| Compound | Space group | Method | Remark | Resistivity ρ at 300 K [micro-ohm cm] | measured |
|---|---|---|---|---|---|
| Ir5Cu | P4/mmm | DFT-PBEsol | - | 8 | - |
| alpha-Ti | - | DFT-PBEsol | doubtful | 55 | resistivity 40 μΩ cm (bulk value) |